When loss of one Cl atom from adsorbed SiClCH₃ to the surface, forming SiCH₃* and Cl*, on Si-terminated TiSi₂ (C54) (111) is calculated with rev-vdW-DF2, the Si-Cl separation at the saddle point for the dissociating bond is 2.95 angstrom, the magnitude of the imaginary vibrational wavenumber at the saddle point, slab kept rigid is 76 cm⁻¹, the net charge on the adsorbate at the saddle point (Bader partitioning) is -0.58 e and the zero-point energy correction to the forward activation energy is -0.03 eV.